Computed values

Formula & Symmetry & System & Functional & Remark & Result \\
\hline
tetragonal Sr2CaBN3 & P4/mmm & (110)-oriented surface, 13.0 Å thick film & SCAN+rVV10 & - & conduction band minimum below the vacuum level 1.52 eV \\
rhombohedral Ta3MoS7Se & R3m & neutral Se on the Ta site (Se_Ta) (site 3 of 3), supercell of 36 atoms & TASK & - & electronic DOS in a window of about ±0.4 eV centered on the Fermi energy 0.322 states/eV per atom \\
tetragonal TbRh2Ge2 & I4/mmm & (100)-oriented surface, 8.2 Å thick film & DFT (PBEsol) & - & surface energy 1.77 J m⁻² \\
Sr2Pt3Zn6 & - & (10-10) slab, roughly 13 angstroms thick, using the ordered phase's crystallographic axes, outermost platinum atoms replaced by palladium & HSE06 hybrid DFT & - & electron work function 3.06 eV \\
orthorhombic MnCu5Ge2 & Amm2 & - & SevenNet-0 (machine-learned potential) & not the ground state & K0 104 GPa \\
Ga7P2AsSb4 & R3m & neutral P vacancy (site 2 of 2), 42-atom cell & HSE06 hybrid DFT & - & computed energy of the lowest unoccupied state relative to the highest occupied state 0.000 eV \\
tetragonal UIrSi3 & I4mm & neutral Si on the Ir site (Si_Ir), 25-atom cell, μi = μi(pure element) & MACE-MPA-0 (machine-learned potential) & - & formation enthalpy 3.03 eV \\
α-K3NiO2 & - & Co atom occupying a Ni lattice site (Co_Ni), 1/4 substitution & r2SCAN+rVV10 & - & total magnetization of the cell 5 Bohr magnetons; maximum site-projected spin moment 1.738 Bohr magnetons \\